DFT results

nickel digermanide (space group Cmce, orthorhombic), +2% biaxial strain in (001), no Poisson relaxation by r²SCAN => density of states within about 0.4 eV of the Fermi level 0.371 states/eV per atom, mean in-plane stress, positive in tension 5.327 GPa